ZnBe2Te3 [Cc] by AMSET without the carriers' screening of phonons (r2SCAN's bands fitted to HSE06's, with spin-orbit coupling) => AMSET thermopower at n = 10¹⁹ cm⁻³ and T = 900 K -461 μV K⁻¹, inverse electron lifetime due to polar phonons in the impurity-free crystal at 900 K 92.3 per ps, POP share of the total electron scattering rate at 900 K (pure crystal) 84 %, electron conductivity σn at 900 K (10¹⁹ electrons/cm³, AMSET) 42 S/cm
zincblende gallium antimonide by AMSET without the carriers' screening of phonons (r2SCAN's bands fitted to HSE06's, with spin-orbit coupling) => AMSET thermopower at n = 10¹⁹ cm⁻³ and T = 900 K -308 μV K⁻¹, POP share of the total electron scattering rate at 900 K (pure crystal) 48 %